amorphous SiO₂ surface with an OH density of 4.1 nm⁻², reaction ethanedithiol → C2H5S2* + H* (by S-H scission, opening one of the surface's Si-O bonds; ethanedithiol = 1,2-ethanedithiol), slab cell with a surface area of 1.45 nm² | rev-vdW-DF2//r²SCAN+rVV10 (remark: not checked against measurements; one patch of a glass that a learned potential made; the slab has a lower form) | reaction energy (from the separated reactants to the adsorbed products) -0.36 eV
cyclo[CCH(O)CH₂CH₂CCHCH₂CH₂]* + O* → cyclo[CCH(O)CH₂CH₂CCHCH₂CH]* + OH* on Rh(211) | r²SCAN+rVV10//rev-vdW-DF2 (remark: not checked against measurements; the slab's lower magnetic state isn't used) | reaction energy (each species adsorbed separately) -0.69 eV
reaction MoOCl₄* + B* → MoOCl₃* + BCl* on the Mo(321) surface | rev-vdW-DF2 (remark: this method puts whole depositions too far uphill) | reaction energy (each species adsorbed separately) -0.86 eV
β-phase Si₃N₄(0001) with surface group densities of 6.0 nm⁻² (NH₂) and 6.0 nm⁻² (NH), reaction N-H* + N-SiH(NMe2)2* → (N)2SiH(NMe2)* + HNMe2 (later ligand exchange; following N-H* + SiH(NMe2)3 → N-SiH(NMe2)2* + HNMe2; the grafted Si is bonded to one NH of the surface), lateral cell area of 1.50 nm² | HSE06-D3(BJ)//r²SCAN+rVV10 (remark: not checked against measurements; may be largely strain) | reaction energy (to the separated products) 1.38 eV | reaction energy (to the adsorbed products, before desorption) 1.08 eV | desorption energy of the gaseous product 0.31 eV
Ru(0001) with a terrace Br coverage of 1.0 nm⁻², etch step *RuBr + *Br → RuBr2(g) (the Ru is an adatom, and takes Br from the terrace), A = 1.01 nm² per surface cell | RPBE//r²SCAN+rVV10 (remark: not checked against measurements; its electronic state is in doubt) | reaction energy (to the adsorbed products, before desorption) -0.14 eV
amorphous HfO₂ surface with an OH density of 6.7 nm⁻², reaction [C2F3O2]* + Hf(NMe2)4 → NMe2* + [C2F3O2]Hf(NMe2)3* (Hf(NMe2)4 = tetrakis(dimethylamido)hafnium) at a full inhibitor layer of CF3COOH (bound by CF3COOH + OH* → C2O2F3* + H2O; 4.2 per nm²), less one molecule per cell,, slab cell with a surface area of 1.19 nm² | r²SCAN+rVV10 (remark: not checked against measurements; in the adsorbed product the ligand only bridges to the surface; one patch of a glass that a learned potential made) | reaction energy (from the separated reactants to the adsorbed products) -0.68 eV
otherwise clean Si(001)-(2×1) surface, reaction SnH2* → Sn* + H2(g) (elimination from an adsorbed fragment; the group's H leaves with one of its own H atoms) bridging neighbouring atoms of two dimers in one row (Si and Si), lateral cell area of 2.36 nm² | r²SCAN+rVV10 (remark: not checked against measurements; a state with two lone dangling bonds may have a lower, spin-polarized form) | reaction energy (to the separated products) 0.36 eV | reaction energy (to the adsorbed products, before desorption) 0.29 eV | desorption energy of the gaseous product 0.07 eV
loss of one O atom from adsorbed CO₂ to the W(110) surface, leaving CO* and O* | r²SCAN+rVV10//rev-vdW-DF2 (remark: not checked against measurements) | reaction energy (each species adsorbed separately) -1.70 eV
the reaction Mo(N(CH3)2)(NH2)* + H* → Mo(NH2)* + HN(CH3)2* on Mo/N-terminated β-Mo2N(001) | rev-vdW-DF2 (remark: this method puts whole depositions too far uphill) | reaction energy (each species adsorbed separately) 1.05 eV
reaction NH* + O* → OH* + N* on Si-terminated MnP-type RhSi(011) (axes b < a < c) | optB88-vdW//rev-vdW-DF2 (remark: not checked against measurements) | reaction energy (each species adsorbed separately) -0.46 eV
*Ti(CH₃)(NH₃)Cl₃ → *Ti(CH₃)(NH₂)Cl₃ + *H on the N/Ti-terminated TiN(100) facet | r²SCAN+rVV10//rev-vdW-DF2 (remark: this method puts whole depositions too far uphill) | reaction energy (each species adsorbed separately) 0.37 eV